Computed values

3C-SiC (F-43m), Na on Si's site, neutral, 3 unpaired electrons by PBEsol (partly with r2SCAN force constants) + T-matrix (remark: not checked against measurements; leaves out scattering by the defect's spin or reorientation; the change in the bonds probably reaches beyond the atoms calculated; from a small supercell, whose images affect the defect strongly) -> phonon-scattering resonance frequency f$_{res}$ 5.2 THz